First-principles data

S atom replacing the N of an N dangling bond backed by two Si, near the Si₃N₄ interface on polar GaN faces, amorphous Si₃N₄ on GaN(0001) (Ga face), interface no. 1, 2.7 Å from the interface into the Si₃N₄ by r2SCAN (remark: one site in one model; a metastable level in HSE06; the glass itself may hold the carrier; the same calculation in HSE06 missed its lab check) → transition level above valence band of GaN (+2/+1) 0.76 eV
β-Si3N4(0001) with 6.0 OH and 6.0 NH per nm², one impact of a neutral 25 eV Ar atom, incident along the normal, aimed at a point 0.1 Å from the highest Si atom, on a line that passes 0.96 Å from O 1.2 Å above the top and 1.84 Å from H 1.1 Å above the top, slab at 0 K, depths below the host's highest atom, negative above it by r²SCAN molecular dynamics (remark: the total energy wasn't well conserved; one trajectory, not a mean) → kinetic energy of the slab (at 38.8 fs) 7.43 eV, kinetic energy of the slab (at 61.3 fs) 7.57 eV, kinetic energy of the slab (at 79.3 fs) 8.80 eV, kinetic energy of the slab (at 94.2 fs) 8.17 eV, kinetic energy of the slab (at 107.4 fs) 9.32 eV, kinetic energy of the slab (at 120.9 fs) 8.12 eV
hydroxylated α-Al₂O₃(0001) surface with 15.3 bridging OH groups per nm², gain peak (mostly the O-H stretch of hydrogen-bonded OH bonded to two Al; the lower in wavenumber of 2 such) in the infrared difference spectrum (after less before, reacting groups only, field normal to the surface, 20 cm-1 line width) of the step O-H* + (O)2MoF4* → (O)3MoF3* + HF (earlier: MoF6 binds at O-H and loses F as HF, then the grafted group loses F as HF to another O-H), cell covering 1.4 square nanometres by r²SCAN+rVV10 (remark: not checked against measurements; the product may have lower forms) → infrared intensity gained (per cell, as that of one line of the same height) 64 km/mol
polar orthorhombic (Pca21) Hf0.5Zr0.5O2 with Pr on 6.25% of the cation sites and compensating vacancies on 1.56% of the O sites, stress-free, one quasi-random Hf15Zr15Pr2O63 cell, uniform polarization reversal with oxygen crossing the cation planes, through Pbcm by r²SCAN+rVV10 → mean travel of the anions relative to the cations 0.695 Å, effective charge of an anion over its travel -2.03 e
the product complex of the gas-phase protolysis Co(CH2CHCH2)(CO)3 + (CH3)3CNH2 → Co((CH3)3CNH)(CO)3 + CH3CHCH2, singlet by ωB97X-V → H-C distance (bond that the reaction forms) 1.10 Å, H-C Mayer bond order (bond that the reaction forms) 0.95
amorphous In-Ga-Zn oxide (In:Ga:Zn = 1:4:1), O atom (bonded to 1 In, 2 Ga and 1 Zn at 1.89 to 2.20 Å), defect-free, quenched sample 3 by r2SCAN (remark: such values missed their lab check; a learned potential made the glass) → quadrupole coupling C_Q of ¹⁷O 2.19 MHz, field-gradient asymmetry η 0.47
initially bare 4H-SiC(11-20), after adsorbing 14.9 S per nm², 1.07 nm² cell by r²SCAN+rVV10 (remark: a rebuilt layer, which a real surface needn't reach; from a provisional projection) → mean ICOHP of the intact back bonds to C before the modification (surface Si bonded to 1 S of the added atoms) -7.42 eV, mean ICOHP of the intact back bonds to C after the modification (surface Si bonded to 1 S of the added atoms) -7.17 eV
F-transfer step from adsorbed CF₂O to the Pt(111) surface, CF₂O* → CFO* + F* by r²SCAN+rVV10//rev-vdW-DF2 (remark: not checked against measurements) → reaction energy (each species adsorbed separately) -0.17 eV